Task: estimate the DFT-HSE06 result for Si(Ge)-Bi(Ge) in diamond-cubic germanium (remark: shallow levels aren't counted).
Answer: charge state with the lowest formation energy at every E_F in the gap 1 e

Task: estimate the DFT-HSE06 result for Ga(Si)-C(Si) in diamond cubic silicon [Fd-3m] (remark: shallow levels aren't counted).
Answer: charge state with the lowest formation energy at every E_F in the gap -1 e

Task: estimate the DFT-HSE06 result for Ga(Si) in zinc-blende Si₀.₅Ge₀.₅ [F-43m] (an ordered alloy) (remark: shallow levels aren't counted).
Answer: charge state with the lowest formation energy at every E_F in the gap -1 e

Task: estimate the DFT-HSE06 result for Se(As)-B(Ga) in cubic gallium arsenide (remark: shallow levels aren't counted).
Answer: charge state with the lowest formation energy at every E_F in the gap 1 e